rutile GeO2 (P42/mnm), Cu on Ge's site, charge -2, spin 1/2, about C2h symmetry, nucleus: Ge with 6 O at 1.83 to 1.96 Å, 3.38 Å from the atom with the most spin, mean of 2 alike by HSE06 hybrid DFT (remark: the isotropic part lacks core polarization) -> a_iso(⁷³Ge) -2.22 MHz, b(⁷³Ge) (hyperfine tensor with A∥ = a + 2b) -0.19 MHz
germanium, vacancy adjacent to fluorine at an interstitial site, at the measured lattice, charge -1, spin 1, about Cs symmetry, nucleus: Ge with 3 Ge at 2.45 to 2.50 Å and 1 F at 2.74 Å, with the most spin, mean of 2 alike by r2SCAN on HSE06 geometries (remark: the ground state is unsure; probably depends on the cell's size; the isotropic part lacks core polarization) -> a_iso(⁷³Ge) -110 MHz, b(⁷³Ge) (hyperfine tensor with A∥ = a + 2b) -7.12 MHz